PBEsol predicts that CsNa2As in #225 has a directionally averaged hole effective mass (harmonic mean) of 0.188 m_0, an arithmetic mean of the Voigt and Reuss shear moduli of 4.02 GPa, a VRH-averaged elastic modulus E of 11.33 GPa, a C11 of 42.71 GPa and a C12 of 10.48 GPa.
GAM predicts that Rb2Li2CaZnSe4 in #21 (sheared by +1.12% between the [010] and [001] axes) has an average high-frequency dielectric constant of 4.255 and a n_∞ (orientational average) of 2.063.
PET-MAD-S 1.6 (machine-learned potential) gives chalcopyrite CuInS2 in #122 (ε_biax = +3% in the (001) plane) a ΔE vs. the undeformed cell of 6.355 meV per atom and an average of the two in-plane principal stresses (tension taken as positive) of 1.571 GPa.
MACE-MPA-0 (machine-learned potential) predicts that ordered IrIn0.5Ga0.5 in #123 has a softest optical mode frequency at q = 0 (negative if unstable) of 57.23 cm⁻¹.
PET-OMat-S+D3(BJ) (machine-learned potential) predicts that CuF3 in #12 (ε_biax = -1.6% in the (001) plane) has a cell volume per atom of 12 Å³ per atom.
DD-r²SCANH+SOC predicts that Lu4SiGe3O14 in #166 has a calculated lowest direct bandgap of 6.982 eV.
PBEsol predicts that K2AgOBr in #123 (same cell size and shape as K2NaOBr) has a mean NN distance of 2.636 Å and a mean Ag-site bond distance (CN = 2) of 2.228 Å.
r²SCAN+SOC gives ScAlSi in #109 a cell volume per atom of 18 Å³ per atom.
vdW-DF-cx predicts that InAlB2N4 in #6 (uniaxial strain ε = -0.75% along [001]) has a calculated lowest direct bandgap of 2.420 eV.
HSE06 gives SnSiO4 in P1 a calculated E_gap of 5.0 eV.
HSE06 predicts that Sb2GaN2As in #156 has a cell volume per atom of 19 Å³ per atom.
r2SCAN predicts that Ga5Al2As4Sb3 in #160 has a lattice parameter a of 4.158 Å, a lattice parameter c of 71.35 Å, a density of 4.977 g/cm³, a mean NN distance of 2.506 Å, a shortest Al–neighbor distance in the first coordination shell of 2.460 Å and a maximum first-shell bond length around aluminum of 2.672 Å.
DD-RSH-CAM+SOC predicts that Zn2HfO4 in #12 (ε_biax = -0.5% in the (010) plane) has a calculated E_gap of 6.2 eV.
PBEsol predicts that Cs3KAuI2Cl in #6 (remark: doubtful) has an effective mass of electrons of 0.64 m_0.
HSE06 predicts that FeAuF6 in #148 has a calculated E_gap of 2.6 eV.
PBEsol predicts that LaNi2Si in #166 has a softest optical mode frequency at q = 0 (negative if unstable) of 91.07 cm⁻¹.